First-principles data

Compound  Symmetry  Case  Theory  Remark  ΔE_sub [eV]
RhSn2  I4/mcm  Re substituting for Sn, 1 in 16  optPBE-vdW  doubtful: it includes the strain energy of another functional's geometry  2.9